Simulation summary

RPBE gives a (114)-oriented surface of Pd4Au3In [I4/mmm, tetragonal] (remark: on (114), next to Au, In and Pd) a RPBE dissociative adsorption energy of O2 (adjacent fragments) of -0.11 eV.